Relaxed structures from a DFT study of interstitial H near the interface of pseudomorphic In0.5Ga0.5P on GaAs(001)

They can include metastable forms and reference structures, such as a clean host or a free molecule. Learned potentials proposed many of the starting structures, and made any amorphous part.

A periodic cell (As48Ga76HIn20P48, net moment 1 μB), relaxed in HSE06:
193
Lattice="11.3359 0 0 0 11.3359 0 0 0 33.8213" pbc="T T T"
Ga 2.837 2.827 0.607
Ga 8.505 2.831 0.61
Ga 0.002 5.664 0.642
Ga 5.673 5.664 0.64
Ga 2.836 8.499 0.61
Ga 8.504 8.497 0.609
Ga 0.003 11.332 0.641
Ga 5.669 11.332 0.643
As 1.412 1.43 2.043
As 7.079 1.431 2.042
As 4.272 4.218 2.036
As 9.934 4.224 2.045
As 1.412 7.099 2.043
As 7.08 7.098 2.043
As 4.266 9.892 2.045
As 9.935 9.891 2.039
Ga 2.846 5.654 3.424
Ga 8.508 5.661 3.44
Ga 2.839 11.328 3.44
Ga 8.509 11.327 3.432
Ga 0.007 2.826 3.477
Ga 5.675 2.825 3.479
Ga 0.005 8.495 3.477
Ga 5.674 8.493 3.477
As 4.255 1.399 4.878
As 9.922 1.396 4.87
As 1.441 4.247 4.866
As 7.099 4.248 4.878
As 4.256 7.056 4.866
As 9.924 7.069 4.877
As 1.428 9.915 4.877
As 7.101 9.917 4.87
Ga 2.844 2.822 6.293
Ga 8.515 2.82 6.287
Ga 0.026 5.66 6.28
Ga 5.678 5.657 6.296
Ga 2.841 8.474 6.276
Ga 8.51 8.495 6.292
Ga 0.005 11.326 6.295
Ga 5.681 11.321 6.29
As 1.427 1.403 7.71
As 7.098 1.403 7.707
As 4.261 4.239 7.715
As 9.959 4.231 7.684
As 1.425 7.076 7.717
As 7.098 7.074 7.71
As 4.268 9.876 7.684
As 9.929 9.906 7.717
Ga 0.016 2.824 9.132
Ga 5.682 2.818 9.124
Ga 2.844 5.656 9.135
Ga 8.556 5.657 9.087
Ga 0.009 8.492 9.14
Ga 5.676 8.484 9.132
Ga 2.844 11.281 9.087
Ga 8.512 11.324 9.135
As 4.263 1.348 10.489
As 7.154 4.237 10.489
As 9.934 1.41 10.551
As 1.423 4.246 10.562
As 4.253 7.078 10.562
As 9.928 7.074 10.554
As 1.428 9.907 10.554
As 7.091 9.901 10.551
Ga 2.826 2.733 11.885
Ga 5.767 5.673 11.882
Ga 8.515 2.825 11.97
Ga 0 5.664 11.991
Ga 2.837 8.501 11.995
Ga 8.505 8.491 11.979
Ga 0.009 11.331 11.975
Ga 5.675 11.322 11.966
As 4.564 3.938 13.072
As 1.42 1.416 13.403
As 7.135 1.362 13.385
As 9.904 4.261 13.402
As 1.364 7.134 13.411
As 7.08 7.077 13.404
As 4.243 9.936 13.402
As 9.908 9.932 13.392
H 3.589 4.931 14.055
Ga 2.826 0.005 14.847
Ga 5.748 2.753 14.809
Ga 11.326 2.849 14.805
Ga 8.495 5.675 14.846
Ga 5.652 8.511 14.806
Ga 11.3 8.537 14.81
Ga 8.519 11.318 14.842
Ga 2.631 5.874 15.055
As 4.245 1.458 16.239
As 9.917 1.452 16.243
As 7.053 4.246 16.239
As 9.909 7.123 16.249
As 7.059 9.91 16.243
As 1.329 4.244 16.311
As 4.247 7.187 16.315
As 1.389 9.918 16.25
Ga 5.65 0.019 17.648
Ga 11.322 0.023 17.652
Ga 2.819 2.86 17.689
Ga 8.483 2.852 17.68
Ga 5.641 5.683 17.656
Ga 11.276 5.689 17.695
Ga 8.479 8.516 17.684
Ga 2.814 8.564 17.731
P 1.458 1.356 18.981
P 7.124 1.351 18.974
P 4.18 4.348 18.985
P 9.818 4.346 19.007
P 1.449 7.026 18.986
P 7.118 7.016 18.981
P 4.184 10.049 19.009
P 9.849 10.015 18.974
Ga 2.817 0.036 20.432
Ga 8.487 0.014 20.408
In 5.654 2.847 20.392
In 11.318 2.852 20.392
Ga 2.813 5.688 20.415
Ga 8.466 5.684 20.431
In 5.65 8.52 20.392
In 11.315 8.522 20.398
P 9.778 1.443 21.813
P 4.114 1.457 21.828
P 7.184 4.249 21.828
P 1.526 4.253 21.816
P 4.11 7.115 21.815
P 9.774 7.114 21.818
P 1.526 9.924 21.818
P 7.197 9.919 21.813
In 5.655 0.013 23.22
In 11.319 0.015 23.222
Ga 8.488 2.845 23.244
Ga 2.819 2.855 23.249
In 5.646 5.684 23.227
In 11.32 5.683 23.219
Ga 2.818 8.517 23.242
Ga 8.487 8.517 23.244
P 1.517 1.429 24.647
P 7.187 1.426 24.648
P 9.795 4.261 24.645
P 1.517 7.096 24.645
P 7.185 7.096 24.646
P 4.127 9.93 24.645
P 9.794 9.93 24.648
P 4.123 4.265 24.654
Ga 2.824 0.01 26.055
Ga 8.491 0.009 26.058
In 5.657 2.844 26.069
In 11.325 2.845 26.07
Ga 2.82 5.681 26.06
Ga 8.491 5.677 26.055
In 5.657 8.512 26.069
In 11.325 8.512 26.069
P 4.131 1.412 27.476
P 9.799 1.412 27.476
P 1.521 4.269 27.478
P 7.19 4.268 27.476
P 4.131 7.081 27.477
P 9.799 7.08 27.475
P 1.523 9.937 27.476
P 7.19 9.936 27.477
In 5.661 0.006 28.917
In 11.33 0.005 28.917
Ga 2.828 2.839 28.869
Ga 8.495 2.839 28.869
In 5.661 5.673 28.916
In 11.328 5.674 28.918
Ga 2.827 8.508 28.869
Ga 8.495 8.506 28.869
P 1.54 1.443 30.305
P 7.208 1.443 30.305
P 4.122 4.228 30.305
P 9.79 4.227 30.304
P 1.54 7.112 30.306
P 7.208 7.111 30.305
P 4.122 9.896 30.305
P 9.79 9.896 30.305
Ga 2.832 0 31.695
Ga 8.5 0 31.697
In 5.666 2.835 31.74
In 11.334 2.835 31.74
Ga 2.832 5.668 31.697
Ga 8.501 5.668 31.695
In 5.666 8.503 31.74
In 11.334 8.503 31.741
P 4.193 1.326 33.136
P 9.861 1.328 33.138
P 1.478 4.334 33.138
P 7.147 4.334 33.136
P 4.193 6.996 33.138
P 9.861 6.995 33.137
P 1.478 10.003 33.137
P 7.145 10.002 33.138

A periodic cell (As48Ga76HIn20P48, net moment 1 μB), relaxed in HSE06:
193
Lattice="11.3359 0 0 0 11.3359 0 0 0 33.8213" pbc="T T T"
Ga 5.665 0.003 0.641
Ga 11.333 0.003 0.64
Ga 2.831 2.837 0.609
Ga 8.499 2.837 0.609
Ga 5.665 5.671 0.64
Ga 11.333 5.671 0.641
Ga 2.831 8.505 0.608
Ga 8.499 8.505 0.609
As 1.403 1.441 2.042
As 7.071 1.442 2.043
As 4.259 4.234 2.042
As 9.925 4.234 2.043
As 1.403 7.11 2.043
As 7.071 7.109 2.042
As 4.258 9.902 2.043
As 9.926 9.902 2.042
Ga 2.83 0.004 3.438
Ga 8.499 0.004 3.437
Ga 2.832 5.673 3.437
Ga 8.498 5.672 3.438
Ga 5.664 2.839 3.479
Ga 11.332 2.837 3.477
Ga 5.664 8.506 3.478
Ga 11.333 8.507 3.479
As 4.241 1.415 4.876
As 9.91 1.414 4.877
As 1.419 4.262 4.872
As 7.085 4.264 4.877
As 4.242 7.082 4.877
As 9.91 7.082 4.876
As 1.418 9.932 4.877
As 7.086 9.931 4.874
Ga 5.664 0.005 6.293
Ga 11.332 0.005 6.297
Ga 2.829 2.841 6.292
Ga 8.497 2.839 6.293
Ga 5.664 5.673 6.297
Ga 11.334 5.671 6.29
Ga 2.83 8.508 6.293
Ga 8.498 8.508 6.291
As 1.411 1.427 7.713
As 7.077 1.423 7.711
As 4.245 4.256 7.713
As 9.919 4.255 7.708
As 1.412 7.088 7.708
As 7.081 7.094 7.712
As 4.248 9.926 7.711
As 9.913 9.923 7.712
Ga 2.832 0.011 9.129
Ga 8.494 0.006 9.13
Ga 5.659 2.838 9.129
Ga 11.329 2.84 9.133
Ga 2.829 5.676 9.133
Ga 8.505 5.675 9.124
Ga 5.664 8.511 9.13
Ga 11.331 8.501 9.123
As 9.912 1.422 10.549
As 7.087 4.254 10.532
As 4.25 7.096 10.548
As 1.413 9.917 10.532
As 4.244 1.429 10.555
As 1.411 4.256 10.551
As 9.915 7.093 10.55
As 7.078 9.925 10.552
Ga 5.679 5.672 11.947
Ga 11.334 11.328 11.949
Ga 5.662 0.009 11.97
Ga 2.824 2.845 11.982
Ga 8.486 2.837 11.964
Ga 11.332 5.674 11.967
Ga 2.833 8.521 11.963
Ga 8.497 8.509 11.972
As 1.398 1.399 13.372
As 7.077 1.42 13.395
As 4.258 4.284 13.37
As 9.883 4.279 13.379
As 1.405 7.111 13.378
As 7.08 7.087 13.385
As 4.237 9.942 13.394
As 9.905 9.939 13.386
Ga 11.258 2.801 14.745
Ga 2.822 0.019 14.837
Ga 8.49 0.004 14.829
Ga 5.65 2.847 14.794
Ga 8.483 5.683 14.834
Ga 2.875 5.751 14.784
Ga 5.669 8.518 14.785
Ga 11.322 8.521 14.792
H 2.549 3.121 15.167
As 1.577 4.072 16.062
As 4.274 1.428 16.246
As 9.909 1.434 16.242
As 7.068 4.232 16.231
As 4.274 7.133 16.241
As 9.93 7.106 16.224
As 1.404 9.902 16.231
As 7.082 9.893 16.231
Ga -0.001 0 17.635
Ga 0.003 5.656 17.618
Ga 5.669 5.669 17.635
Ga 5.68 11.324 17.632
Ga 2.877 2.793 17.748
Ga 8.49 2.838 17.677
Ga 2.832 8.513 17.677
Ga 8.506 8.498 17.666
P 1.46 1.324 18.991
P 7.138 1.33 18.969
P 4.21 4.342 18.99
P 9.861 4.33 18.963
P 1.479 6.996 18.956
P 7.141 7.002 18.964
P 4.2 10.002 18.97
P 9.867 9.998 18.963
In 5.678 2.828 20.392
In 11.326 2.839 20.387
Ga 2.833 5.675 20.41
Ga 8.499 5.665 20.401
In 0.002 8.494 20.37
In 5.669 8.499 20.379
Ga 2.835 11.325 20.413
Ga 8.504 11.334 20.401
P 4.124 1.429 21.807
P 9.792 1.428 21.808
P 1.541 4.238 21.805
P 7.212 4.237 21.813
P 4.128 7.101 21.809
P 9.794 7.097 21.799
P 1.539 9.896 21.807
P 7.21 9.904 21.802
Ga 2.832 2.834 23.233
Ga 8.502 2.832 23.238
In 5.666 5.666 23.213
In 11.334 5.669 23.21
Ga 2.834 8.5 23.236
Ga 8.503 8.501 23.229
In 0 11.333 23.209
In 5.669 11.333 23.21
P 1.528 1.416 24.636
P 7.196 1.415 24.638
P 4.135 4.25 24.639
P 9.807 4.251 24.638
P 1.528 7.083 24.638
P 7.198 7.085 24.635
P 4.138 9.919 24.638
P 9.805 9.918 24.636
Ga 2.833 0 26.048
Ga 2.832 5.667 26.05
Ga 8.501 5.668 26.048
Ga 8.501 11.335 26.048
In 0 2.833 26.061
In 5.666 2.833 26.061
In 5.668 8.501 26.06
In 11.334 8.502 26.061
P 4.136 1.406 27.47
P 9.805 1.406 27.469
P 1.528 4.262 27.47
P 7.196 4.263 27.468
P 4.137 7.074 27.468
P 9.805 7.074 27.469
P 1.528 9.931 27.468
P 7.196 9.93 27.469
In 5.666 0.001 28.911
In 11.334 0.001 28.911
Ga 2.832 2.835 28.864
Ga 8.5 2.835 28.862
In 5.666 5.669 28.911
In 11.334 5.669 28.911
Ga 2.832 8.503 28.863
Ga 8.5 8.503 28.863
P 1.54 1.443 30.301
P 7.208 1.443 30.3
P 4.123 4.228 30.301
P 9.791 4.228 30.3
P 1.54 7.111 30.3
P 7.208 7.111 30.3
P 4.123 9.896 30.3
P 9.791 9.896 30.3
Ga 2.832 0.002 31.693
Ga 8.499 0.002 31.693
In 5.666 2.836 31.737
In 11.333 2.836 31.737
Ga 2.832 5.67 31.693
Ga 8.5 5.67 31.693
In 5.666 8.504 31.737
In 11.334 8.504 31.737
P 4.189 1.333 33.135
P 9.857 1.333 33.135
P 1.473 4.34 33.135
P 7.141 4.34 33.135
P 4.189 7.001 33.135
P 9.857 7.001 33.135
P 1.473 10.008 33.135
P 7.141 10.008 33.135

A periodic cell (As48Ga76HIn20P48, charge -1), relaxed in HSE06:
193
Lattice="11.3359 0 0 0 11.3359 0 0 0 33.8213" pbc="T T T"
Ga 5.665 0.002 0.645
Ga 11.333 0.002 0.645
Ga 2.831 2.835 0.612
Ga 8.499 2.836 0.613
Ga 5.666 5.67 0.644
Ga 11.334 5.67 0.645
Ga 2.831 8.503 0.613
Ga 8.499 8.504 0.613
As 1.404 1.439 2.046
As 7.072 1.439 2.046
As 4.26 4.231 2.043
As 9.928 4.232 2.046
As 1.404 7.107 2.046
As 7.072 7.107 2.046
As 4.259 9.899 2.046
As 9.927 9.899 2.045
Ga 2.832 0.001 3.446
Ga 8.5 0.001 3.445
Ga 2.833 5.668 3.444
Ga 8.5 5.669 3.446
Ga 5.665 2.835 3.485
Ga 11.334 2.836 3.486
Ga 5.665 8.503 3.486
Ga 11.333 8.504 3.486
As 4.244 1.411 4.88
As 9.913 1.41 4.88
As 1.422 4.259 4.88
As 7.087 4.26 4.88
As 4.245 7.076 4.88
As 9.912 7.079 4.881
As 1.419 9.928 4.881
As 7.088 9.927 4.88
Ga 5.667 0.001 6.305
Ga 11.334 0.002 6.309
Ga 2.832 2.833 6.305
Ga 8.5 2.834 6.301
Ga 0.003 5.672 6.305
Ga 5.668 5.669 6.308
Ga 2.829 8.498 6.302
Ga 8.499 8.502 6.305
As 1.416 1.418 7.722
As 7.084 1.418 7.717
As 9.922 4.25 7.709
As 4.249 4.251 7.716
As 1.414 7.088 7.723
As 7.084 7.086 7.722
As 4.25 9.914 7.709
As 9.918 9.918 7.718
Ga 8.501 0 9.146
Ga -0.001 2.841 9.143
Ga 5.666 2.835 9.139
Ga 2.835 5.666 9.149
Ga 8.516 5.67 9.14
Ga 5.66 8.502 9.144
Ga 2.831 11.321 9.14
Ga 11.331 8.506 9.151
As 4.25 1.407 10.541
As 7.095 4.25 10.541
As 9.919 1.422 10.555
As 1.396 4.266 10.558
As 4.234 7.106 10.558
As 9.925 7.083 10.563
As 1.418 9.911 10.563
As 7.08 9.916 10.555
Ga 2.816 2.824 11.943
Ga 5.676 5.684 11.94
Ga 5.668 0.002 11.981
Ga 8.499 2.833 11.985
Ga 0.054 5.74 12.029
Ga 2.761 8.448 12.033
Ga 8.503 8.502 11.98
Ga -0.001 11.334 11.976
As 4.285 4.217 13.292
As 1.423 1.41 13.393
As 7.104 1.394 13.401
As 9.918 4.276 13.371
As 7.088 7.075 13.394
As 4.228 9.922 13.371
As 9.929 9.911 13.394
As 1.545 6.953 13.52
Ga 0.055 8.446 14.726
Ga 5.657 2.845 14.781
Ga 11.308 2.831 14.774
Ga 8.512 5.663 14.839
Ga 5.67 8.529 14.774
Ga 2.838 11.326 14.839
Ga 8.516 11.32 14.828
Ga 3.253 5.249 15.246
As 4.255 1.437 16.226
As 9.922 1.434 16.23
As 7.075 4.237 16.226
H 4.228 4.284 16.173
As 9.929 7.133 16.215
As 1.379 9.898 16.216
As 7.077 9.905 16.23
As 1.31 4.2 16.271
As 4.289 7.202 16.271
Ga 5.657 0.004 17.622
Ga 11.334 0.003 17.63
Ga 5.651 5.681 17.62
Ga 11.297 5.691 17.638
Ga 2.819 2.849 17.655
Ga 8.499 2.845 17.654
Ga 2.812 8.542 17.67
Ga 8.497 8.502 17.662
P 1.471 1.322 18.974
P 7.13 1.344 18.958
P 4.185 4.345 18.972
P 9.853 4.338 18.977
P 1.466 7.01 18.96
P 7.15 7.001 18.973
P 4.193 10.014 18.977
P 9.857 10.006 18.96
Ga 2.826 0.003 20.406
Ga 8.493 0.008 20.387
In 0 2.831 20.362
In 5.657 2.845 20.366
Ga 2.83 5.672 20.397
Ga 8.499 5.676 20.406
In 5.67 8.501 20.362
In 11.331 8.507 20.366
P 4.122 1.439 21.806
P 9.787 1.437 21.799
P 1.533 4.24 21.803
P 7.202 4.24 21.806
P 4.121 7.108 21.802
P 9.796 7.106 21.809
P 1.535 9.903 21.809
P 7.204 9.911 21.8
In 5.663 0.005 23.2
In 11.328 0.005 23.198
Ga 2.829 2.841 23.224
Ga 8.496 2.838 23.224
In 5.66 5.673 23.199
In 11.333 5.671 23.204
Ga 2.83 8.505 23.228
Ga 8.498 8.509 23.223
P 1.524 1.42 24.634
P 7.193 1.419 24.636
P 4.133 4.257 24.637
P 9.801 4.255 24.636
P 1.527 7.086 24.639
P 7.192 7.089 24.633
P 4.135 9.925 24.636
P 9.802 9.925 24.636
Ga 2.829 0.005 26.042
Ga 8.498 0.004 26.044
Ga 2.83 5.671 26.046
Ga 8.496 5.672 26.042
In 5.663 2.838 26.053
In 11.331 2.838 26.054
In 5.664 8.506 26.054
In 11.332 8.506 26.053
P 4.134 1.41 27.468
P 9.803 1.41 27.469
P 1.525 4.264 27.47
P 7.193 4.265 27.468
P 4.136 7.078 27.47
P 9.802 7.078 27.468
P 1.526 9.933 27.468
P 7.194 9.933 27.469
In 5.664 0.003 28.907
In 11.332 0.003 28.908
Ga 2.83 2.837 28.862
Ga 8.498 2.838 28.861
In 5.665 5.671 28.909
In 11.332 5.671 28.907
Ga 2.83 8.505 28.861
Ga 8.498 8.505 28.861
P 1.539 1.444 30.301
P 7.207 1.444 30.3
P 4.122 4.229 30.301
P 9.79 4.229 30.3
P 1.539 7.112 30.3
P 7.208 7.112 30.301
P 4.122 9.897 30.3
P 9.79 9.897 30.301
Ga 2.831 0.002 31.694
Ga 8.499 0.003 31.694
In 5.665 2.836 31.738
In 11.333 2.837 31.738
Ga 2.831 5.67 31.694
Ga 8.499 5.67 31.694
In 5.665 8.505 31.738
In 11.333 8.504 31.738
P 4.189 1.332 33.136
P 9.857 1.333 33.136
P 1.473 4.339 33.136
P 7.142 4.339 33.136
P 4.189 7.001 33.136
P 9.857 7 33.136
P 1.474 10.007 33.136
P 7.141 10.007 33.136

A periodic cell (As48Ga76HIn20P48, charge -1), relaxed in HSE06:
193
Lattice="11.3359 0 0 0 11.3359 0 0 0 33.8213" pbc="T T T"
Ga 5.667 -0.001 0.644
Ga 11.335 0 0.644
Ga 2.833 2.833 0.612
Ga 8.501 2.834 0.611
Ga 5.667 5.668 0.644
Ga 11.334 5.668 0.644
Ga 2.833 8.502 0.612
Ga 8.5 8.502 0.612
As 1.405 1.437 2.047
As 7.074 1.437 2.046
As 4.26 4.23 2.046
As 9.928 4.23 2.046
As 1.405 7.106 2.046
As 7.073 7.105 2.047
As 4.26 9.897 2.046
As 9.928 9.898 2.046
Ga 2.833 -0.001 3.445
Ga 8.501 0 3.444
Ga 2.833 5.668 3.443
Ga 8.5 5.667 3.445
Ga 5.667 2.833 3.484
Ga 11.334 2.833 3.485
Ga 5.666 8.501 3.485
Ga 11.335 8.502 3.485
As 4.246 1.408 4.88
As 9.913 1.408 4.882
As 1.42 4.26 4.879
As 7.088 4.257 4.881
As 4.244 7.076 4.881
As 9.913 7.076 4.88
As 1.421 9.925 4.882
As 7.088 9.926 4.88
Ga -0.001 -0.001 6.306
Ga 5.667 -0.001 6.305
Ga 2.834 2.834 6.297
Ga 8.5 2.832 6.303
Ga 5.666 5.667 6.306
Ga 11.335 5.668 6.305
Ga 2.832 8.5 6.303
Ga 8.501 8.501 6.3
As 1.418 1.42 7.714
As 7.083 1.416 7.72
As 4.249 4.247 7.717
As 9.918 4.249 7.717
As 1.414 7.085 7.721
As 7.083 7.086 7.716
As 4.251 9.916 7.717
As 9.917 9.916 7.717
Ga 2.834 0.002 9.139
Ga 0.002 2.834 9.139
Ga 5.664 2.832 9.142
Ga 2.832 5.664 9.143
Ga 8.501 5.668 9.142
Ga 5.667 8.5 9.142
Ga 11.332 8.502 9.145
Ga 8.501 11.332 9.146
As 9.926 1.416 10.55
As 1.413 9.925 10.549
As 4.252 1.413 10.557
As 1.411 4.249 10.557
As 7.082 4.248 10.55
As 4.25 7.085 10.551
As 9.916 7.084 10.559
As 7.082 9.913 10.559
Ga 0 0.001 11.985
Ga 5.676 0.003 11.988
Ga 2.834 2.833 11.978
Ga 8.504 2.83 11.969
Ga 0.005 5.677 11.988
Ga 5.66 5.659 11.977
Ga 2.827 8.504 11.969
Ga 8.497 8.496 11.99
As 1.422 1.409 13.402
As 7.106 1.415 13.388
As 4.243 4.249 13.385
As 9.905 4.257 13.384
As 1.434 7.086 13.387
As 7.082 7.068 13.4
As 4.242 9.919 13.383
As 9.912 9.923 13.398
Ga 8.502 0.002 14.842
Ga 5.657 2.822 14.811
Ga 11.302 2.817 14.795
Ga 8.498 5.656 14.848
Ga 0.005 8.495 14.793
Ga 5.658 8.5 14.802
Ga 2.818 11.303 14.841
Ga 2.837 5.647 14.859
As 4.3 1.348 16.202
H 4.187 4.222 16.209
As 7.077 4.226 16.243
As 1.305 4.282 16.197
As 4.259 7.114 16.24
As 9.918 7.117 16.232
As 1.382 9.894 16.246
As 7.079 9.888 16.233
As 9.934 1.414 16.252
Ga 3.27 3.3 17.237
Ga 0.046 0.035 17.703
Ga 8.511 2.835 17.666
Ga 5.688 5.693 17.654
Ga 11.295 5.681 17.657
Ga 2.835 8.51 17.665
Ga 8.516 8.519 17.676
Ga 5.672 11.298 17.654
P 1.569 1.399 18.86
P 7.138 1.331 18.965
P 9.867 4.317 18.99
P 1.467 7.005 18.967
P 7.171 7.028 18.974
P 4.187 9.992 18.986
P 9.87 10.01 18.967
P 4.268 4.417 19.061
Ga 2.768 0.033 20.348
In 0.062 2.769 20.311
Ga 8.508 0.005 20.401
In 5.67 2.814 20.396
Ga 2.82 5.687 20.43
Ga 8.507 5.666 20.403
In -0.001 8.51 20.378
In 5.671 8.5 20.379
P 4.106 1.416 21.797
P 9.806 1.446 21.792
P 1.528 4.225 21.798
P 7.214 4.234 21.813
P 4.125 7.114 21.825
P 9.797 7.1 21.81
P 1.545 9.907 21.806
P 7.209 9.91 21.808
In 5.657 0.004 23.198
In 11.332 0.002 23.19
Ga 2.834 2.836 23.217
Ga 8.513 2.835 23.224
In 0 5.66 23.199
In 5.666 5.665 23.204
Ga 2.83 8.515 23.236
Ga 8.502 8.504 23.226
P 1.528 1.417 24.633
P 7.198 1.417 24.631
P 4.136 4.25 24.638
P 9.808 4.253 24.643
P 1.528 7.082 24.637
P 7.197 7.084 24.637
P 4.138 9.926 24.647
P 9.807 9.923 24.636
Ga 2.831 0.006 26.044
Ga 8.499 0.001 26.04
Ga 2.832 5.668 26.043
Ga 8.501 5.669 26.044
In 0.003 2.832 26.054
In 5.669 2.833 26.05
In -0.001 8.502 26.051
In 5.668 8.502 26.055
P 4.138 1.41 27.471
P 9.805 1.407 27.469
P 1.529 4.261 27.472
P 7.196 4.261 27.47
P 4.137 7.074 27.471
P 9.806 7.077 27.471
P 1.528 9.93 27.469
P 7.197 9.93 27.47
In 5.666 0 28.906
In 11.334 0 28.906
Ga 2.834 2.835 28.862
Ga 8.501 2.834 28.86
In 5.666 5.668 28.907
In 11.335 5.668 28.906
Ga 2.832 8.503 28.86
Ga 8.501 8.503 28.861
P 1.541 1.441 30.301
P 7.21 1.441 30.302
P 4.124 4.228 30.304
P 9.792 4.227 30.302
P 1.541 7.109 30.302
P 7.21 7.109 30.302
P 4.124 9.895 30.302
P 9.792 9.895 30.303
Ga 2.832 0 31.693
Ga 8.5 0 31.694
In -0.001 2.834 31.736
In 5.667 2.833 31.737
Ga 2.833 5.669 31.694
Ga 8.501 5.668 31.693
In 5.667 8.502 31.736
In 11.335 8.502 31.737
P 4.191 1.33 33.138
P 9.859 1.331 33.137
P 1.475 4.337 33.138
P 7.143 4.337 33.138
P 4.191 6.999 33.138
P 9.858 6.998 33.138
P 1.475 10.005 33.138
P 7.143 10.005 33.138
